First-principles data

Compound, Symmetry, Method, Energy of formation [eV/atom]
Ru2CuAl, "Fm-3m, cubic", r2SCAN meta-GGA, -0.10